DFT results

orthorhombic Zr3Ru2OsB3(013) (No. 38); DFT (r2SCAN); surface energy 2.97 J/m²
monoclinic LiGeSe2 (No. 14); r²SCAN+D4; magnetic moment 0.00 μB per atom
In3GaO6 (Ia-3); hybrid DFT (HSE06); magnetic moment 0.00 μB per atom
LuAlO3 perovskite; DFT (PBEsol); mean surface energy of the equilibrium shape 1.70 J/m²; share of the equilibrium shape on its main form of face 58 %; flatness of the equilibrium shape 1.05; elongation of the equilibrium shape 1.05; sphericity of the equilibrium shape 0.92; formation energy of a 5 nm particle -3.246 eV per atom
tetragonal BeGa2GeAs4 (No. 121); hybrid DFT (HSE06); calculated band gap 1.35 eV
orthorhombic Tl2Ir2O7 (No. 74); DFT (r2SCAN); density 11.14 g/cm³; energy above competing phases 24 meV/atom; cohesive energy 4.38 eV/atom; states at Fermi level 0.28 per eV per atom
monoclinic Sc6GeSe5 (No. 12); hybrid DFT (HSE06); calculated band gap 0.00 eV
Pt3GaSb (P4/nmm); DFT (r2SCAN); volume 17.7 Å³ per atom
tetragonal Ag2Cd2Be2AlBS8 (No. 81); r²SCAN+rVV10; magnetic moment 0.00 μB per atom
monoclinic Sr3La(CN2)2F5 (No. 8); hybrid DFT (HSE06); volume 14.5 Å³ per atom
tetragonal Mn2Co5Si12 (No. 139), neutral manganese monovacancy; DFT (r2SCAN); change of the net moment by a vacancy 2.96 μB
orthorhombic YIrB2(100) (No. 38); DFT (r2SCAN); work function 1.90 eV